Calculated properties

wurtzite AlN, Os_Al center, total magnetic moment 0 μB for q = +1 and 1 μB for q = 0 by DD-r²SCAN (remark: such values missed their lab check) => PL band width W(0 K) for electron capture by the +1 state 0.54 eV, emission bandwidth at 0 K for hole capture by a center of charge 0 0.55 eV